With r2SCAN, we obtain for CuZnAl4 (I41/amd) a density of states within about 0.4 eV of the Fermi level of 0.239 states/eV per atom.
With LDA, we obtain for Zr2GeC (R-3m) a volume of 16 Å³ per atom.